Simulation summary

Crystal  Space group  Case  Method  Remark  Result
BaRuCoO6  P-31m, no. 162  -  DFT-PBEsol  -  theoretical density 5.202 g/cc; average nearest-neighbor distance 1.959 angstrom; lattice parameter a 5.108 angstrom; c lattice constant 11.11 angstrom; mean Ba-site bond distance (CN = 6) 2.665 angstrom
NbMn8Ni3  P3m1  -  SevenNet-l3i5 (machine-learned potential)  -  E_f 0.01 eV atom⁻¹
TaPtSi  Pnma, no. 62  -  PET-OMat-S (machine-learned potential)  -  bulk modulus B 219 GPa
Ni3Cd  I4/mmm, no. 139  -  DFT-PBEsol  -  E_f 0.13 eV atom⁻¹
CsCN5O2  Cc  -  SevenNet-0 (machine-learned potential)  -  shear modulus (VRH average) 3.76 GPa; polycrystalline Young's modulus (Hill) 10.16 GPa; ν_H 0.352; polycrystalline longitudinal elastic wave velocity v_l 2.620 km/s; polycrystalline shear wave velocity 1.252 km/s; elastic-constant Debye temperature T_D 157.1 K
TiRh2B4  Immm, no. 71  -  DFT (r2SCAN)  doubtful  electronic density of states near the Fermi level (within about 0.2 eV) 0.304 states/eV per atom
Zn6SSe2Te3  Pmm2, no. 25  -  DFT (r2SCAN)  -  hole effective mass m_h* harmonically averaged over directions 0.264 m₀; shear modulus (VRH average) 27.89 GPa; polycrystalline Young's modulus (Hill) 72.10 GPa; ν_H 0.292; polycrystalline longitudinal elastic wave velocity v_l 4.219 km/s
HfZr4Zn5  P4/mmm, no. 123  +1.6% uniaxial strain along [100], other dimensions held  OFR2  -  calculated band gap 0.00 eV
Zr4Ta4SiGe3  Pm  -  hybrid DFT (HSE06)  -  calculated band gap 0.00 eV
Mg2Zn5S4Se3  R3m, no. 160  -  PET-MAD-S 1.6 (machine-learned potential)  -  shear modulus (VRH average) 27.17 GPa; polycrystalline Young's modulus (Hill) 71.28 GPa; second-order elastic constant C11 107.0 GPa; second-order elastic constant C12 43.20 GPa; second-order elastic constant C13 37.22 GPa; second-order elastic constant C33 118.8 GPa
Si2H7NS  Cc, no. 9  +1.5% biaxial strain in the (001) plane, other dimensions held  hybrid DFT (HSE06)  -  electron effective mass 0.58 m₀
Ti4GaC3 MAX phase  -  -  DFT-PBEsol  -  electronic density of states near the Fermi level (within about 0.4 eV) 0.263 states/eV per atom
PbCdSe2  I-42d, no. 122  -  DFT-PBEsol  -  lowest optical-branch frequency at the BZ center (negative for an imaginary mode) 26.24 1/cm; average ε_∞ 7.872; n_avg (long-wavelength limit, mean over directions) 2.806
Sc2PtAl4Pb2  I4/mmm, no. 139  on the lattice of Sc2PtAl4Ge2  OFR2  -  electronic density of states near the Fermi level (within about 0.2 eV) 0.312 states/eV per atom
C6H6In2F2O4  P-1, no. 2  at 0.5 GPa  HSE06+D3  -  electron effective mass 0.92 m₀
Ba2Pt3CuSn4  P-4m2, no. 115  +3% uniaxial strain along [001]  AM05  -  electronic density of states near the Fermi level (within about 0.2 eV) 0.517 states/eV per atom
Ga7N2P3As2  R3m, no. 160  -  PET-OMAD-S (machine-learned potential)  -  lowest optical-branch frequency at the BZ center (negative for an imaginary mode) 38.40 1/cm
HgSnBi2  Pm-3m, no. 221  -  hybrid DFT (HSE06)  doubtful: it includes the strain energy of another functional's geometry  E_f 0.16 eV atom⁻¹
SrCoZnGa2  P4/mmm, no. 123  -  TM  -  electronic density of states near the Fermi level (within about 0.2 eV) 0.719 states/eV per atom
Cs2KRbS6  Cm, no. 8  -  DFT-PBEsol  -  hole effective mass m_h* harmonically averaged over directions 2.957 m₀; shear modulus (VRH average) 8.43 GPa; polycrystalline Young's modulus (Hill) 21.51 GPa; ν_H 0.276; polycrystalline longitudinal elastic wave velocity v_l 2.918 km/s
La4PtPS2  P2/m, no. 10  -  DFT (LDA)  -  electronic density of states near the Fermi level (within about 0.2 eV) 0.709 states/eV per atom
VGeO4  Pmmn, no. 59  -  HSEsol  -  calculated band gap 2.63 eV
CdZn7O8  P3m1, no. 156  +2% biaxial strain in the (11-20) plane, other dimensions held  hybrid DFT (HSE06)  -  calculated band gap 1.71 eV
Sn3GeO8  Pmmm, no. 47  +1% biaxial strain in the (010) plane  DFT (r2SCAN)  -  lattice parameter a 3.164 angstrom; unit-cell edge length b 6.569 angstrom; c lattice constant 6.730 angstrom; theoretical density 6.610 g/cc; average nearest-neighbor distance 1.999 angstrom; minimum first-shell distance around O 1.926 angstrom